{"compound": "hexagonal ScY2AlO6", "space_group": "P-6m2", "system": "(11-20) surface, 7.1 Å thin film", "method": "r2SCAN meta-GGA", "mean nearest-neighbour distance [Å]": 1.964, "film thickness t from the outermost nuclear positions [Å]": 5.427, "minimum interatomic distance [Å]": 1.761}
{"compound": "MgCd3HgTe5", "space_group": "Imm2", "system": "(100) surface, 4.7 Å film", "method": "DFT (PBE)", "mean nearest-neighbour distance [Å]": 2.776, "film thickness t from the outermost nuclear positions [Å]": 2.951, "minimum interatomic distance [Å]": 2.742}
{"compound": "KCl", "system": "(110) surface, 11.3 Å thin film", "method": "DFT (PBE)", "mean nearest-neighbour distance [Å]": 3.110, "film thickness t from the outermost nuclear positions [Å]": 8.937, "minimum interatomic distance [Å]": 3.077}
{"compound": "Fe2PtNi", "space_group": "Pmmm", "system": "(110) surface, 6.3 Å film", "method": "DFT (PBEsol)", "mean nearest-neighbour distance [Å]": 2.483, "film thickness t from the outermost nuclear positions [Å]": 4.287, "minimum interatomic distance [Å]": 2.445}
{"compound": "tetragonal Ga2InAsSb2", "space_group": "I-4m2", "system": "(100) surface, 5.5 Å thin film", "method": "DFT (PBEsol)", "mean nearest-neighbour distance [Å]": 2.765, "film thickness t from the outermost nuclear positions [Å]": 3.834, "minimum interatomic distance [Å]": 2.610}
{"compound": "hcp Ni", "space_group": "P63/mmc", "system": "(0001) surface, 15.9 Å film", "method": "DFT-LDA", "mean nearest-neighbour distance [Å]": 2.412, "film thickness t from the outermost nuclear positions [Å]": 13.86, "minimum interatomic distance [Å]": 2.406}
{"compound": "Co", "space_group": "Fm-3m", "system": "(110) surface, 7.4 Å film", "method": "DFT (PBEsol)", "mean nearest-neighbour distance [Å]": 2.343, "film thickness t from the outermost nuclear positions [Å]": 5.878, "minimum interatomic distance [Å]": 2.332}
{"compound": "orthorhombic HfTiN", "space_group": "Cmmm", "system": "(100) surface, 6.9 Å thin film", "method": "DFT (PBEsol)", "mean nearest-neighbour distance [Å]": 2.097, "film thickness t from the outermost nuclear positions [Å]": 5.975, "minimum interatomic distance [Å]": 1.987}
{"compound": "TiVGe4", "space_group": "F222", "system": "(110) surface, 4.2 Å film", "method": "DFT (PBEsol)", "mean nearest-neighbour distance [Å]": 2.554, "film thickness t from the outermost nuclear positions [Å]": 2.955, "minimum interatomic distance [Å]": 2.504}
{"compound": "orthorhombic YZrPt2", "space_group": "Amm2", "system": "(010) surface, 7.0 Å thin film", "method": "DFT (PBEsol)", "mean nearest-neighbour distance [Å]": 2.718, "film thickness t from the outermost nuclear positions [Å]": 5.413, "minimum interatomic distance [Å]": 2.654}
{"compound": "BaGa2As2", "space_group": "P21/c", "system": "(010) surface, 10.1 Å film", "method": "DFT (PBE)", "mean nearest-neighbour distance [Å]": 2.619, "film thickness t from the outermost nuclear positions [Å]": 8.499, "minimum interatomic distance [Å]": 2.327}
{"compound": "trigonal NbVN2", "space_group": "P3m1", "system": "(11-20) surface, 7.8 Å thin film", "method": "DFT (PBE)", "mean nearest-neighbour distance [Å]": 1.910, "film thickness t from the outermost nuclear positions [Å]": 6.535, "minimum interatomic distance [Å]": 1.830}
{"compound": "rhombohedral BiSbI6", "space_group": "R3", "system": "2D sheet, 2L", "method": "PBE+D3(BJ)", "mean nearest-neighbour distance [Å]": 3.044, "vertical distance between the top and bottom atoms [Å]": 10.48, "avg. interlayer spacing [Å]": 6.882}
{"compound": "β-MoGe2", "space_group": "I4/mmm", "system": "(110) surface, 4.7 Å thin film", "method": "DFT (PBE)", "mean nearest-neighbour distance [Å]": 2.616, "film thickness t from the outermost nuclear positions [Å]": 2.650, "minimum interatomic distance [Å]": 2.616}
{"compound": "orthorhombic CoPtGe2", "space_group": "Pmn2_1", "system": "(100) surface, 7.2 Å thin film", "method": "DFT (PBE)", "mean nearest-neighbour distance [Å]": 2.377, "film thickness t from the outermost nuclear positions [Å]": 5.546, "minimum interatomic distance [Å]": 2.328}
{"compound": "monoclinic ordered Mg0.5Zn0.5", "space_group": "C2/m", "system": "(001) surface, 4.6 Å thin film", "method": "DFT (PBE)", "mean nearest-neighbour distance [Å]": 2.779, "film thickness t from the outermost nuclear positions [Å]": 2.933, "minimum interatomic distance [Å]": 2.684}
{"compound": "AgTiGe", "system": "thin (10-10)-oriented layer, slab thickness of about 12 Å, indexed in the ordered cell, Ag atoms nearest the surface replaced with Tl", "method": "DFT (PBE)", "mean nearest-neighbour distance [Å]": 2.645, "vertical distance between the top and bottom atoms [Å]": 11.23, "distance from a substituent to the closest unsubstituted atom of the slab [Å]": 2.918}
{"compound": "β-Ge3N4", "space_group": "P63/m", "system": "(0001) surface, 4.7 Å film", "method": "DFT (PBE)", "mean nearest-neighbour distance [Å]": 1.815, "film thickness t from the outermost nuclear positions [Å]": 3.853, "minimum interatomic distance [Å]": 1.762}
{"compound": "cubic Ni2ZnCu", "space_group": "Fm-3m", "system": "(110) surface, 8.0 Å thin film", "method": "DFT (PBEsol)", "mean nearest-neighbour distance [Å]": 2.417, "film thickness t from the outermost nuclear positions [Å]": 6.356, "minimum interatomic distance [Å]": 2.410}
{"compound": "face-centered cubic Ru", "system": "(110) surface, 9.4 Å thin film", "method": "DFT (PBE)", "mean nearest-neighbour distance [Å]": 2.590, "film thickness t from the outermost nuclear positions [Å]": 7.813, "minimum interatomic distance [Å]": 2.554}
{"compound": "CaF2", "space_group": "Pnma", "system": "(010) surface, 5.3 Å film", "method": "DFT (PBEsol)", "mean nearest-neighbour distance [Å]": 2.192, "film thickness t from the outermost nuclear positions [Å]": 4.985, "minimum interatomic distance [Å]": 2.136}
{"compound": "beta-TaNO", "space_group": "P21/c", "system": "(001) surface, 7.7 Å film", "method": "DFT (PBE)", "mean nearest-neighbour distance [Å]": 1.958, "film thickness t from the outermost nuclear positions [Å]": 7.331, "minimum interatomic distance [Å]": 1.917}
{"compound": "hexagonal FeCo2", "space_group": "P-6m2", "system": "(11-20) surface, 4.9 Å thin film", "method": "DFT (PBEsol)", "mean nearest-neighbour distance [Å]": 2.355, "film thickness t from the outermost nuclear positions [Å]": 3.733, "minimum interatomic distance [Å]": 2.338}
{"compound": "TiMoN2", "space_group": "P-6m2", "system": "(11-20) surface, 4.3 Å film", "method": "DFT (PBEsol)", "mean nearest-neighbour distance [Å]": 1.963, "film thickness t from the outermost nuclear positions [Å]": 2.773, "minimum interatomic distance [Å]": 1.923}
{"compound": "monoclinic GaPN2O", "space_group": "Cm", "system": "(010) surface, 8.8 Å thin film", "method": "DFT (PBEsol)", "mean nearest-neighbour distance [Å]": 1.636, "film thickness t from the outermost nuclear positions [Å]": 9.107, "minimum interatomic distance [Å]": 1.531}
{"compound": "chalcopyrite AgGaSe2", "space_group": "I-42d", "system": "(110) surface, 6.4 Å film", "method": "DFT (PBE)", "mean nearest-neighbour distance [Å]": 2.450, "film thickness t from the outermost nuclear positions [Å]": 5.074, "minimum interatomic distance [Å]": 2.348}
{"compound": "ilmenite-type ZnTiO3", "system": "(11-20) surface, 5.1 Å thin film", "method": "DFT (PBEsol)", "mean nearest-neighbour distance [Å]": 1.881, "film thickness t from the outermost nuclear positions [Å]": 4.207, "minimum interatomic distance [Å]": 1.790}
{"compound": "AlN", "space_group": "F-43m", "system": "(110) surface, 9.3 Å film", "method": "r2SCAN meta-GGA", "mean nearest-neighbour distance [Å]": 1.840, "film thickness t from the outermost nuclear positions [Å]": 7.682, "minimum interatomic distance [Å]": 1.779}
{"compound": "orthorhombic FeCo2Pt", "space_group": "Pmmm", "system": "(110) surface, 8.4 Å thin film", "method": "DFT (PBEsol)", "mean nearest-neighbour distance [Å]": 2.456, "film thickness t from the outermost nuclear positions [Å]": 6.364, "minimum interatomic distance [Å]": 2.389}
{"compound": "rhombohedral SnMgTiTe4", "space_group": "R3m", "system": "2D sheet, 2L", "method": "rVV10", "mean nearest-neighbour distance [Å]": 2.876, "vertical distance between the top and bottom atoms [Å]": 25.36, "avg. interlayer spacing [Å]": 14.21}
{"compound": "Cd2SeTe", "space_group": "R3m", "system": "(11-20) surface, 6.8 Å film", "method": "DFT (PBE)", "mean nearest-neighbour distance [Å]": 2.682, "film thickness t from the outermost nuclear positions [Å]": 5.077, "minimum interatomic distance [Å]": 2.611}
{"compound": "orthorhombic In2NP", "space_group": "Pmc2_1", "system": "(110) surface, 13.3 Å thin film", "method": "DFT (PBEsol)", "mean nearest-neighbour distance [Å]": 2.223, "film thickness t from the outermost nuclear positions [Å]": 12.02, "minimum interatomic distance [Å]": 2.030}